Simulation summary

| compound | symmetry | method | remark | result |
|---|---|---|---|---|
| CuAl | Cmcm | DFT (r2SCAN) | - | plasma energy ħω_p 8.07 eV; root-mean-square Fermi velocity 11.8 ×10⁵ m/s; electrical resistivity times electron MFP 9.16 ×10⁻¹⁶ Ω m²; minimum plasma energy ħω_p 6.68 eV; maximum plasma frequency 8.82 eV; ρλ product along the best axis 7.69 ×10⁻¹⁶ Ω m² |
| SrVO3Cl | Pnma | DFT (r2SCAN) | - | V NQCC (absolute value) 2.33 MHz; highest V NQR frequency 0.470 MHz; principal component of the electric field gradient at the chlorine site -1.11 ×10²¹ V/m²; EFG asymmetry parameter η at the Cl site 0.43; Cl NQCC (absolute value) 2.19 MHz; highest Cl NQR frequency 1.13 MHz |
| Ga2Ni3Pt2 | C2/m | DFT (r2SCAN) | - | logarithmic volume derivative of the magnetic moment 3.85; bulk modulus (K) 190 GPa |
| Pt5Rh6Ru | Immm | DFT (r2SCAN) | - | density of states at the Fermi level with spin-orbit coupling 1.32 per eV per atom; spin-orbit-corrected cohesive energy E_coh 5.31 eV per atom |
| K3NdS6Sm2 | C2/m | hybrid DFT (HSE06) | 4f levels left out | theoretical smallest direct gap 3.48 eV |
| NaZn2(HPO4)(PO4) | P-1 | DFT (r2SCAN) | - | bulk modulus K 46 GPa |
| O9Rb2V4 | P42/m | r²SCAN+U | - | electron DOS mass m_de 18 m_0; effective density of states for electrons at T = 300 K 1.9e+21 cm⁻³; ΔE to next CB (same spin) 0.00 eV; hole mass 17 m_0; valence-band density-of-states effective mass 17 m_0; effective DOS N_v (T = 300 K) 1.7e+21 cm⁻³ |
| AgAl2Sc | P4/mmm | DFT (r2SCAN) | - | CIELAB lightness L* 78; a* (CIELAB colour) 0.00; CIELAB b* (+ yellow, − blue) -1; CIELAB chroma C* 1 |
| KCaHoBr6 | P-31c | hybrid DFT (HSE06) | 4f levels left out | theoretical electronic band gap 5.80 eV |
| K3La2TbSe6 | C2/m | r²SCAN+rVV10 | - | VB1–VB2 splitting 0.00 eV |
| F6In3Na | Fm-3m | r²SCAN shifted to the HSE06 gap | - | long-wavelength limit of the optical refractive index n_∞ 1.80; optical dielectric constant 3.26; real part of the complex refractive index at 589 nm 1.87; Abbe coefficient 18; lowest photon energy with direct absorption coefficient α_dir ≥ 1 μm⁻¹ 4.24 eV; theoretical absorption onset relative to the band gap 0.18 eV |
| Ga8Pt6Zn | R-3 | DFT (r2SCAN) | - | maximum ρλ over the transport axes 21.7 ×10⁻¹⁶ Ω m² |
| AlS | P63/mmc | r²SCAN+rVV10 | - | shortest Al–S distance 2.31 Å |
| CuMgSi4O10 | P4/ncc | DFT (r2SCAN) | - | Cu atomic magnetic moment μ(Cu) 0.71 Bohr magnetons |
| Br2Cl6Zr | C2/c | r²SCAN+rVV10 | - | effective mass m_n* for electrons 3° away from the c axis 2.8 m_0; electron effective mass along [010] 13 m_0; electron mass in a direction 3° away from the perpendicular to the b–c plane 14 m_0 |
| Mg8Sn2Bi | C2/m | DFT (r2SCAN) | - | bare intraband plasma frequency ħω_p 4.64 eV; unscreened plasma energy (minimum over polarisation directions) 4.11 eV; lowest plasmon energy ħω_pl 12.33 eV; Q_LSP (−ε′/ε″) at 633 nm 0.48; absorptance averaged over the solar spectrum in the opaque limit 29 %; visible light transmittance of a 10 nm film 15 % |